## amorphous In-Ga-Zn oxide (In:Ga:Zn = 4:2:3), O atom (bonded to 3 In and 1 Ga; 3.17 Å from the defect) at an O vacancy holding one H (charge -1; as H on metal; the missing O was bonded to 2 In and 1 Ga; nearest metals In at 1.9 Å, In at 2.1 Å, Ga at 2.9 Å, In at 3.1 Å and Ga at 3.2 Å)
DFT-r2SCAN results
remark: such values missed their lab check; a learned potential made the glass; it may ionize in a larger cell; metals trap two of the electrons, and in HSE06 such forms are almost never as stable as charge +1; includes a lasting rearrangement of the glass; the sign means little, as η is near 1
C_Q(¹⁷O): -4.04 MHz
quadrupolar asymmetry: 0.91

## amorphous In-Ga-Zn oxide (In:Ga:Zn = 2:2:1), O atom (bonded to 2 In and 1 Ga at 1.81 to 2.09 Å), defect-free, quenched sample 2
DFT-r2SCAN results
remark: such values missed their lab check; a learned potential made the glass
C_Q(¹⁷O): 5.24 MHz
quadrupolar asymmetry: 0.51

## amorphous In$_{2}$O$_{3}$, O atom (bonded to 3 In at 2.14 to 2.27 Å), defect-free, quenched sample 2
LAK on r2SCAN geometries results
remark: such values missed their lab check; a learned potential made the glass; the sign means little, as η is near 1
C_Q(¹⁷O): -3.48 MHz

## low-density a-InGaZnO$_{4}$ model with ρ = 4.75 g·cm⁻³, O atom (bonded to 2 In and 1 Zn; 3.81 Å from the defect) at an O vacancy holding two H (charge +2; as one H on metal and a hydroxyl; the missing O was bonded to 2 In, 1 Ga and 1 Zn; nearest metals Ga at 1.9 Å, In at 2.2 Å, In at 2.6 Å, Zn at 2.6 Å and Zn at 3.5 Å)
DFT-r2SCAN results
remark: such values missed their lab check; a learned potential made the glass
C_Q(¹⁷O): 5.11 MHz
quadrupolar asymmetry: 0.66

## amorphous indium gallium zinc oxide with an atomic ratio of In:Ga:Zn = 2:1:2, O atom (bonded to 1 In and 2 Ga; 2.86 Å from the defect) at interstitial H (charge -1; as H on metal; nearest metals Ga at 1.6 Å, Ga at 2.1 Å, Zn at 2.9 Å, Ga at 3.2 Å and Ga at 3.2 Å)
HSE06 on r2SCAN geometries results
remark: such values missed their lab check; a learned potential made the glass; usually not the lowest form at this charge; the sign means little, as η is near 1
C_Q(¹⁷O): 4.05 MHz

## amorphous indium gallium zinc oxide with an atomic ratio of In:Ga:Zn = 2:3:1, O atom (bonded to 2 In and 1 Zn; to 2 In, 1 Ga and 1 Zn without the defect; 2.61 Å from the defect) at an O vacancy holding one H (charge -1; as H on metal; the missing O was bonded to 2 In, 1 Ga and 1 Zn; nearest metals In at 1.5 Å, In at 1.8 Å, In at 2.6 Å, In at 2.8 Å and Ga at 3.4 Å)
HSE06 on r2SCAN geometries results
remark: such values missed their lab check; a learned potential made the glass; metals trap two of the electrons, and in HSE06 such forms are almost never as stable as charge +1
C_Q(¹⁷O): 4.76 MHz

## amorphous In-Ga-Zn oxide (In:Ga:Zn = 3:1:1), O atom (bonded to 4 In; 3.08 Å from the defect) at an O vacancy (charge 0; the missing O was bonded to 1 In and 2 Ga; nearest metals Ga at 1.6 Å, In at 1.7 Å, Ga at 2.4 Å, Zn at 2.6 Å and In at 3.4 Å)
LAK on r2SCAN geometries results
remark: such values missed their lab check; a learned potential made the glass
C_Q(¹⁷O): 1.88 MHz

## amorphous indium gallium zinc oxide with an atomic ratio of In:Ga:Zn = 5:1:6, O atom (bonded to 1 In, 1 Ga and 2 Zn; 3.79 Å from the defect) at interstitial H (charge +1; as a hydroxyl; nearest metals Zn at 2.6 Å, Ga at 2.7 Å, Zn at 2.8 Å, Zn at 2.8 Å and In at 2.9 Å)
LAK on r2SCAN geometries results
remark: such values missed their lab check; a learned potential made the glass
C_Q(¹⁷O): -1.81 MHz